DFT results

* trigonal Sn₅Si₇ (P3m1, No. 156): PET-OMAD-S (machine-learned potential) elastic constant C44 18.58 GPa, Poisson's ratio (Hill average) 0.320, Vickers hardness (empirical estimate) 3.693 GPa, longitudinal speed of sound in a polycrystal 4.648 km/s, transverse speed of sound in a polycrystal 2.391 km/s, elastic Debye temperature 270.6 K
* Nb2RuAl3 (P63/mmc): MACE-MPA-0 (machine-learned potential) elastic constant C44 74.89 GPa, Poisson's ratio (Hill average) 0.287, longitudinal speed of sound in a polycrystal 6.075 km/s, transverse speed of sound in a polycrystal 3.321 km/s, elastic Debye temperature 438.8 K
* tetragonal MoRu₅Si₄ (P4/mmm, No. 123): GGA-PBEsol elastic constant C44 91.21 GPa, Poisson's ratio (Hill average) 0.312, longitudinal speed of sound in a polycrystal 6.920 km/s, transverse speed of sound in a polycrystal 3.617 km/s, elastic Debye temperature 516.4 K
* ZnSiO3 (R3c): rigid-ion Morse (force field) elastic constant C44 50.75 GPa, Poisson's ratio (Hill average) 0.326, longitudinal speed of sound in a polycrystal 7.393 km/s, transverse speed of sound in a polycrystal 3.761 km/s, elastic Debye temperature 606.6 K
* rhombohedral ZnSiN₂ (R-3m, No. 166): PET-OMat-S+D3(BJ) (machine-learned potential) elastic constant C44 34.17 GPa, Poisson's ratio (Hill average) 0.338, longitudinal speed of sound in a polycrystal 8.072 km/s, transverse speed of sound in a polycrystal 3.997 km/s, elastic Debye temperature 653.1 K
* trigonal MgPbSe₂ (P-3m1, No. 164): PET-OMAD-S (machine-learned potential) elastic constant C44 35.07 GPa, Poisson's ratio (Hill average) 0.277, longitudinal speed of sound in a polycrystal 3.740 km/s, transverse speed of sound in a polycrystal 2.077 km/s, elastic Debye temperature 237.3 K
* cubic CaLaAuZn (F-43m, No. 216): vdW-DF-cx elastic constant C44 28.95 GPa, Poisson's ratio (Hill average) 0.311, longitudinal speed of sound in a polycrystal 3.506 km/s, transverse speed of sound in a polycrystal 1.834 km/s, elastic Debye temperature 210.6 K
* trigonal BaPbSO₆ (P312, No. 149): PET-MAD-S 1.6 (machine-learned potential) elastic constant C44 36.49 GPa, Poisson's ratio (Hill average) 0.330, longitudinal speed of sound in a polycrystal 5.029 km/s, transverse speed of sound in a polycrystal 2.534 km/s, elastic Debye temperature 346.0 K
* tetragonal Y₃IrZn₂ (P4/mmm, No. 123): MACE-MPA-0 (machine-learned potential) elastic constant C44 42.62 GPa, Poisson's ratio (Hill average) 0.293, longitudinal speed of sound in a polycrystal 4.052 km/s, transverse speed of sound in a polycrystal 2.192 km/s, elastic Debye temperature 260.3 K
* tetragonal ScTiAg₈ (P4/m, No. 83): MACE-MPA-0 (machine-learned potential) elastic constant C44 48.46 GPa, Poisson's ratio (Hill average) 0.343, longitudinal speed of sound in a polycrystal 3.891 km/s, transverse speed of sound in a polycrystal 1.903 km/s, elastic Debye temperature 243.0 K
* trigonal TaWMo₂C₄ (P3m1, No. 156): PET-OMat-S (machine-learned potential) elastic constant C44 196.2 GPa, Poisson's ratio (Hill average) 0.237, longitudinal speed of sound in a polycrystal 7.289 km/s, transverse speed of sound in a polycrystal 4.277 km/s, elastic Debye temperature 640.2 K
* TaNbCN (P63mc): MACE-MPA-0 (machine-learned potential) elastic constant C44 128.0 GPa, Poisson's ratio (Hill average) 0.318, longitudinal speed of sound in a polycrystal 6.728 km/s, transverse speed of sound in a polycrystal 3.475 km/s, elastic Debye temperature 521.0 K